Calculated properties

| compound | case | functional | remark | ¹⁷O quadrupolar coupling constant C_Q [MHz] |
|---|---|---|---|---|
| underdense amorphous InGaZnO₄ of density 5.53 g/cm³ | O atom (bonded to 1 In and 2 Ga at 1.82 to 2.21 Å), quenched structure 7, no defects | HSE06 on r²SCAN geometries | such values missed their lab check; a learned potential made the glass | 5.68 |
| amorphous 1:3:2 indium-gallium-zinc oxide | O atom (bonded to 1 In and 2 Ga; 3.79 Å from the defect) at an O vacancy holding one H (charge -1; as H on metal; the missing O was bonded to 3 Ga; nearest metals Ga at 1.6 Å, Ga at 1.8 Å, Ga at 2.1 Å, Ga at 3.4 Å and Ga at 3.6 Å) | LAK on r²SCAN geometries | such values missed their lab check; a learned potential made the glass; metals trap two of the electrons, and in HSE06 such forms are almost never as stable as charge +1 | -3.37 |